Simulation summary

Q: What does ωB97M-V/SMD//B3LYP-D4 give for the aqueous oxidation of the Si-C bond of Si(OSiH3)3-CH3 (a cluster model of a low-k organosilicate) by peracetic acid (1 M etchant, +3 explicit H2O, multi-step oxidation) (remark: this method missed its lab check; probably too high, as this functional overestimates saddles with a long O-O bond)?
A: The gas-phase electronic contribution to the activation free energy at 25 °C is 103.4 kJ/mol, the implicit-solvent correction to the activation free energy at 25 °C is -6.7 kJ/mol, the ZPE contribution to ΔG‡ at 25 °C is 8.2 kJ/mol, the thermal enthalpy contribution to the Gibbs free energy of activation at 25 °C is -5.6 kJ/mol and the activation entropy term −TΔS‡ at 25 °C is 70.6 kJ/mol.

Q: What does ωB97M-V/SMD//B3LYP-D4 give for H2F3⁻ attack on a GeH2(SiH3)-SiH3 cluster representing SiGe with Ge–Si bond rupture in aqueous medium (with 3 extra water molecules treated explicitly, 1 mol L⁻¹ etchant, direct pathway involving no adduct) (remark: this method missed its lab check; ωB97M-V's barriers for Ge and SiGe are far above those from measured etch rates)?
A: The gas-phase electronic contribution to the activation free energy at 25 °C is 84.6 kJ/mol, the implicit-solvent correction to the activation free energy at 25 °C is 34.2 kJ/mol, the ZPE contribution to ΔG‡ at 25 °C is -3.7 kJ/mol, the thermal enthalpy contribution to the Gibbs free energy of activation at 25 °C is 0.9 kJ/mol and the activation entropy term −TΔS‡ at 25 °C is 52.7 kJ/mol.

Task: estimate the ωB97M-V/SMD//B3LYP-D4 result for Si–O bond cleavage in SiF3-OPO(OH)2 (phosphosilicate glass model cluster) via acidic hydrolysis with aqueous H3O⁺ (3 additional explicit water molecules, 1 M etchant, associative mechanism) (remark: this method missed its lab check; probably too high, as the hydronium must stay beside the bond).
Answer: gas-phase electronic contribution to the activation free energy at 25 °C 33.3 kJ/mol, implicit-solvent correction to the activation free energy at 25 °C 15.4 kJ/mol, ZPE contribution to ΔG‡ at 25 °C -9.0 kJ/mol, thermal enthalpy contribution to the Gibbs free energy of activation at 25 °C 1.1 kJ/mol and activation entropy term −TΔS‡ at 25 °C -5.3 kJ/mol

Task: estimate the ωB97M-V/SMD//B3LYP-D4 result for the aqueous cleavage of the Ti-N bond of Ti(OH)3-NHTi(OH)3 (a cluster model of the oxidised surface of a nitride of Ti) by HO2⁻ (keeping its O-O bond) (3 further explicit waters, etchant at 1 mol/L, a path on which the metal first binds the new group) (remark: this method missed its lab check; a lower path may exist; the metal has fewer neighbors than in many solids, so may react far more easily than its film; the metal may hold too few waters; ωB97M-V's barriers on metals are below measured ones; forms with a further bridge, which can be much lower, were left out).
Answer: gas-phase electronic contribution to the activation free energy at 25 °C 24.1 kJ/mol, implicit-solvent correction to the activation free energy at 25 °C 36.5 kJ/mol, ZPE contribution to ΔG‡ at 25 °C -19.2 kJ/mol, thermal enthalpy contribution to the Gibbs free energy of activation at 25 °C 2.0 kJ/mol and activation entropy term −TΔS‡ at 25 °C -4.7 kJ/mol

Q: What does ωB97M-V/SMD//B3LYP-D4 give for aqueous-phase scission of the silicon–oxygen bond in Si(OH)3-OSiH3 (a molecular model for SiO2) by HF (4 additional explicit water molecules, 1 M etchant, associative mechanism) (remark: this method missed its lab check)?
A: The gas-phase electronic contribution to the activation free energy at 25 °C is -21.1 kJ/mol, the implicit-solvent correction to the activation free energy at 25 °C is 1.1 kJ/mol, the ZPE contribution to ΔG‡ at 25 °C is 17.1 kJ/mol, the thermal enthalpy contribution to the Gibbs free energy of activation at 25 °C is -5.5 kJ/mol and the activation entropy term −TΔS‡ at 25 °C is 66.3 kJ/mol.

Task: estimate the ωB97M-V/SMD//B3LYP-D4 result for water attack on the SiN_x model cluster Si(NHSiH3)(NH2)2-NHSiH3 in the aqueous phase with rupture of the Si–N bond (associative reaction in pure water with 3 more waters included explicitly) (remark: this method missed its lab check; ωB97M-V's Si-N barriers are far below those from measured etch rates).
Answer: gas-phase electronic contribution to the activation free energy at 25 °C 37.3 kJ/mol, implicit-solvent correction to the activation free energy at 25 °C -6.8 kJ/mol, ZPE contribution to ΔG‡ at 25 °C 5.2 kJ/mol, thermal enthalpy contribution to the Gibbs free energy of activation at 25 °C -1.6 kJ/mol and activation entropy term −TΔS‡ at 25 °C 47.4 kJ/mol

Task: estimate the ωB97M-V/SMD//B3LYP-D4 result for Si–Ge bond oxidation by peracetic acid in water (SiH2(OH)–Ge(GeH3)3 cluster model of SiGe) (1 M etchant, +3 explicit H2O, multi-step oxidation) (remark: this method missed its lab check; ωB97M-V's barriers for Ge and SiGe are far above those from measured etch rates).
Answer: gas-phase electronic contribution to the activation free energy at 25 °C 18.2 kJ/mol, implicit-solvent correction to the activation free energy at 25 °C -12.5 kJ/mol, ZPE contribution to ΔG‡ at 25 °C 7.3 kJ/mol, thermal enthalpy contribution to the Gibbs free energy of activation at 25 °C -0.9 kJ/mol and activation entropy term −TΔS‡ at 25 °C 61.5 kJ/mol

Task: estimate the ωB97M-V/SMD//B3LYP-D4 result for the aqueous cleavage of the Ti-N bond of Ti(OH)3-NHTi(OH)3 (a cluster model of the oxidised surface of a nitride of Ti) by HF (3 further explicit waters, etchant at 1 mol/L, a path on which the metal first binds the new group) (remark: this method missed its lab check; the metal has fewer neighbors than in many solids, so may react far more easily than its film; the metal may hold too few waters; ωB97M-V's barriers on metals are below measured ones; forms with a further bridge, which can be much lower, were left out).
Answer: gas-phase electronic contribution to the activation free energy at 25 °C -19.7 kJ/mol, implicit-solvent correction to the activation free energy at 25 °C 63.0 kJ/mol, ZPE contribution to ΔG‡ at 25 °C -16.2 kJ/mol, thermal enthalpy contribution to the Gibbs free energy of activation at 25 °C 3.2 kJ/mol and activation entropy term −TΔS‡ at 25 °C -7.9 kJ/mol

Q: What does ωB97M-V/SMD//B3LYP-D4 give for Si-O bond breaking by HF in the water-solvated Si(CH3)2F-OSiH3 cluster model of a low-permittivity organosilicate (3 additional explicit water molecules, 1 M etchant, associative mechanism) (remark: this method missed its lab check)?
A: The gas-phase electronic contribution to the activation free energy at 25 °C is 48.9 kJ/mol, the implicit-solvent correction to the activation free energy at 25 °C is -31.2 kJ/mol, the ZPE contribution to ΔG‡ at 25 °C is 1.7 kJ/mol, the thermal enthalpy contribution to the Gibbs free energy of activation at 25 °C is 0.9 kJ/mol and the activation entropy term −TΔS‡ at 25 °C is 48.5 kJ/mol.

Q: What does ωB97M-V/SMD//B3LYP-D4 give for the aqueous cleavage of the Si-N bond of Si(OH)3-NHSi(OH)3 (a cluster model of silicon nitride) by H3PO4 (3 further explicit waters, etchant at 1 mol/L, associative path) (remark: this method missed its lab check; ωB97M-V's Si-N barriers are far below those from measured etch rates)?
A: The gas-phase electronic contribution to the activation free energy at 25 °C is -161.8 kJ/mol, the implicit-solvent correction to the activation free energy at 25 °C is 104.3 kJ/mol, the ZPE contribution to ΔG‡ at 25 °C is 22.6 kJ/mol, the thermal enthalpy contribution to the Gibbs free energy of activation at 25 °C is -10.0 kJ/mol and the activation entropy term −TΔS‡ at 25 °C is 79.1 kJ/mol.

Q: What does ωB97M-V/SMD//B3LYP-D4 give for the aqueous cleavage of the W-O bond of WO2(OH)-OWO2OH (a cluster model of WO3) by F⁻ (3 further explicit waters, etchant at 1 mol/L, a path on which the metal first binds the new group) (remark: this method missed its lab check; the metal has fewer neighbors than in many solids, so may react far more easily than its film; the metal may hold too few waters; ωB97M-V's barriers on metals are below measured ones; forms with a further bridge, which can be much lower, were left out)?
A: The gas-phase electronic contribution to the activation free energy at 25 °C is 49.1 kJ/mol, the implicit-solvent correction to the activation free energy at 25 °C is -5.8 kJ/mol, the ZPE contribution to ΔG‡ at 25 °C is -4.4 kJ/mol, the thermal enthalpy contribution to the Gibbs free energy of activation at 25 °C is -1.3 kJ/mol and the activation entropy term −TΔS‡ at 25 °C is 1.3 kJ/mol.

Task: estimate the ωB97M-V/SMD//B3LYP-D4 result for the aqueous cleavage of the Si-O bond of Si(C3H7)(OH)2-OSiH3 (a cluster model of a low-k film or a silane's monolayer) by F⁻ (3 additional explicit water molecules, 1 M etchant, associative mechanism) (remark: this method missed its lab check).
Answer: gas-phase electronic contribution to the activation free energy at 25 °C -87.0 kJ/mol, implicit-solvent correction to the activation free energy at 25 °C 70.1 kJ/mol, ZPE contribution to ΔG‡ at 25 °C 17.4 kJ/mol, thermal enthalpy contribution to the Gibbs free energy of activation at 25 °C -6.5 kJ/mol and activation entropy term −TΔS‡ at 25 °C 71.8 kJ/mol

Task: estimate the ωB97M-V/SMD//B3LYP-D4 result for the aqueous cleavage of the Al-N bond of Al(OH)2(H2O)-NHAl(OH)2(H2O) (a cluster model of AlN) by water (3 further explicit waters, in pure water, hydrolysis) (remark: this method missed its lab check; the metal has fewer neighbors than in many solids, so may react far more easily than its film; the metal may hold too few waters; ωB97M-V's barriers on metals are below measured ones; forms with a further bridge, which can be much lower, were left out).
Answer: gas-phase electronic contribution to the activation free energy at 25 °C 49.0 kJ/mol, implicit-solvent correction to the activation free energy at 25 °C 15.2 kJ/mol, ZPE contribution to ΔG‡ at 25 °C -6.2 kJ/mol, thermal enthalpy contribution to the Gibbs free energy of activation at 25 °C -2.7 kJ/mol and activation entropy term −TΔS‡ at 25 °C 6.1 kJ/mol

Q: What does ωB97M-V/SMD//B3LYP-D4 give for the reaction in which aqueous F⁻ cleaves the Si-Cl bond of SiCl(OH)2-Cl (3 additional explicit water molecules, 1 M etchant, associative mechanism) (remark: this method missed its lab check)?
A: The gas-phase electronic contribution to the activation free energy at 25 °C is -144.8 kJ/mol, the implicit-solvent correction to the activation free energy at 25 °C is 96.7 kJ/mol, the ZPE contribution to ΔG‡ at 25 °C is 15.1 kJ/mol, the thermal enthalpy contribution to the Gibbs free energy of activation at 25 °C is -5.2 kJ/mol and the activation entropy term −TΔS‡ at 25 °C is 66.6 kJ/mol.

Task: estimate the ωB97M-V/SMD//B3LYP-D4 result for Si–Si scission by OH⁻(aq) at Si(OH)-Si in the Si(100) cluster model (dimer backbond, H-terminated Si9 cage) (3 additional explicit water molecules, 1 M etchant, associative mechanism) (remark: this method missed its lab check).
Answer: gas-phase electronic contribution to the activation free energy at 25 °C 34.4 kJ/mol, implicit-solvent correction to the activation free energy at 25 °C 11.2 kJ/mol, ZPE contribution to ΔG‡ at 25 °C -1.6 kJ/mol, thermal enthalpy contribution to the Gibbs free energy of activation at 25 °C -3.7 kJ/mol and activation entropy term −TΔS‡ at 25 °C 11.4 kJ/mol

Task: estimate the ωB97M-V/SMD//B3LYP-D4 result for the Ge(OH)3-NHGe(OH)3 + HF reaction in water (Ge–N cleavage, cluster model of an oxidized Ge nitride surface) (3 additional explicit water molecules, 1 M etchant, associative mechanism) (remark: this method missed its lab check).
Answer: gas-phase electronic contribution to the activation free energy at 25 °C -66.1 kJ/mol, implicit-solvent correction to the activation free energy at 25 °C 21.8 kJ/mol, ZPE contribution to ΔG‡ at 25 °C 10.6 kJ/mol, thermal enthalpy contribution to the Gibbs free energy of activation at 25 °C -4.8 kJ/mol and activation entropy term −TΔS‡ at 25 °C 63.7 kJ/mol